Within r2SCAN, the (11-20) Sr2TlSbO6 surface [R-3] is found to have a surface energy of 1.1 J/m2.

the (0001) IrRu surface [P-6m2] was studied in r2SCAN, where its surface energy equals 2.7 J/m2.

the (11-3) double perovskite MoLa2LiO6 surface was studied in r2SCAN (remark: perhaps lowered by a distortion), where its surface energy equals 0.9 J/m2.

the (001) Al3LiP2Se2 surface [P-4m2] was studied in r2SCAN (remark: may be polar), where its surface energy equals 1.1 J/m2.

the (3-1-21) Fe3MnSi4 surface [R3] was studied in r2SCAN, where its surface energy equals 2.0 J/m2.

Within r2SCAN+rVV10, the (01-15) Rb2PbSe2O6 surface [R-3m] is found to have a surface energy of 0.3 J/m2.

The (111) surface of KAg9Zn2 [I41/amd] was studied in r2SCAN, where its surface energy equals 0.8 J/m2.

Within r2SCAN, the (311) AlZrAu2 surface [Fm-3m] (remark: perhaps lowered by a distortion) is found to have a surface energy of 1.3 J/m2.

Within r2SCAN, the (105) surface of BaCr2As2 [I4/mmm] is found to have a surface energy of 0.8 J/m2.

the (111) fluorite-type Ga2Au surface was studied in r2SCAN, where its surface energy equals 0.8 J/m2.

The (100) surface of CaB4 [P4/mbm] was studied in r2SCAN, where its surface energy equals 2.1 J/m2.

the (001) In2HgTe2 surface [P21/m] was studied in r2SCAN, where its surface energy equals 0.2 J/m2.

the (111) Zn5Fe3 surface [Cmmm] was studied in r2SCAN, where its surface energy equals 1.6 J/m2.

Within r2SCAN, the (20-1) InCoHf2 surface [C2/m] (spin polarization neglected) is found to have a surface energy of 1.6 J/m2.

The (100) surface of ScZr9Al2 [P4/mmm] was studied in r2SCAN, where its surface energy equals 1.6 J/m2.

Within r2SCAN, the (100) Al12AgEr4 surface [Im-3m] is found to have a surface energy of 1.3 J/m2.